Simulation summary

gaseous RuH(iPr-amd)(CO)2⁻, doublet, anion of: dicarbonyl(N,N'-diisopropylacetamidinato)hydridoruthenium by ωB97X-D3(BJ) -> Ru-H distance (center to ligand) 1.616 Å, shortest Ru-N distance (center to ligand) 2.190 Å, longest Ru-N distance (center to ligand) 2.200 Å, Ru-C distance (center to ligand) 1.840 Å, C-Ru-C angle 96 degrees, smallest C-Ru-H angle 86 degrees